1. Sc₃Ru₄Zn₅ intermetallic (space group P-3m1, No. 164), (11-20) facet: r2SCAN workfunction 4.06 eV
2. ZrNbFe4Sn2 (space group P4/mmm), (111) surface: r2SCAN+rVV10 workfunction 4.11 eV
3. LuFe3 (space group R-3m), (10-11) surface: r2SCAN workfunction 3.27 eV
4. LaSbS (space group P2₁/m, No. 11), (001) facet: r2SCAN+rVV10 workfunction 4.51 eV